Simulation summary

TiNbAl2 in P4/mmm | PBEsol | bulk modulus: 138 GPa
ordered K0.5Na0.5ZnAs in P-3m1 | WC | electron effective mass: 0.05 electron masses
ordered Ga2.5Al0.5NP2 in P3m1, (11-20) plane strained biaxially by -1.6% | r²SCAN (remark: without LO-TO splitting) | highest zone-center phonon: 657 cm⁻¹
Hf2Ga in I4/mmm | PET-OMAD-S (machine-learned potential) | lowest optical phonon at the zone centre (negative if imaginary): 127.4 cm⁻¹
ordered Mg0.25Hg0.5Zn0.25Te in P3m1 | r2SCAN+SOC (remark: doubtful: the gap is so narrow that the bands may be inverted) | electron effective mass: 0.04 electron masses
silver selenate in Fddd | MACE-MPA-0 (machine-learned potential) | formation energy: -0.6 eV per atom; vs lab value: formation enthalpy -422.51 kJ/mol (powder, 298 K, solution calorimetry)
AgCaSbO4 in I-4 | HISS (remark: doubtful: it relaxed to a cell whose proportions differ from the given one's by over 8%) | electron effective mass: 0.51 electron masses
In3B2P2As3 in R3m | HSE06 | formation energy: 0.1 eV per atom